At the vdW-DF-C09 level, Se5 Ti3 [C2/c, no. 15] (+3.6% strain applied along the [010] axis) shows an electronic density of states near the Fermi level (within about 0.4 eV) of 0.736 states/eV per atom.